HfTaV2C4 (space group Cmmm) / DFT (r2SCAN) / cell volume per atom: 10.5 Å^3/atom
ScAl2N3 (space group P-6m2), -0.75% uniaxial strain along [1-100] / DFT (r2SCAN) / cell volume per atom: 11.1 Å^3/atom